Calculated properties

compound & case & theory & valence-band maximum (VBM) of the upper half-slab on the absolute vacuum scale [eV] & CBM of the slab's upper half vs. vacuum [eV] \\
\hline
HCl-covered AlN(10-10) (6.5 HCl/nm², initially bare) & 0.93 nm² surface cell & HSE06//r2SCAN+rVV10 & -7.63 & -2.73 \\